Simulation summary

Crystal; Symmetry; System; Theory; Result
In4Co2Sc5; Pbam, no. 55; -; r²SCAN+rVV10; "max. atomic moment 1.01 Bohr magnetons; magnetic polarization J 0.00 T; absolute spin polarisation at the Fermi level 0.00 %; FM stabilisation energy against the most favourable competing order -10 meV per magnetic atom"
ZnCd2Hg2Te5; I-4m2, no. 119; oxygen interstitial; r²SCAN+rVV10; "E_b of one added O atom 0.55 eV; partial atomic volume of a single added O atom 7.8 Å^3; ΔM_tot of the cell on adding one O atom 0.00 Bohr magnetons"
WLa6O12; R-3, no. 148; -; GGA-PBEsol; "ρ 6.75 g/cm3; formation energy ΔE_cp relative to the most competing phases -15 meV per atom"
PdCoZr4; I422, no. 97; (332)-oriented surface; r2SCAN meta-GGA; vacuum work function 3.83 eV